Calculated properties

Task: estimate the r2SCAN+rVV10 result for N2 adsorbed on a free sheet of graphene (coverage 0.77 per nm², intact).
Answer: shortest nonbonded distance from N of the adsorbed species to C of the substrate surface 3.35 Å and maximum adsorption-induced N–N bond length change 0.001 Å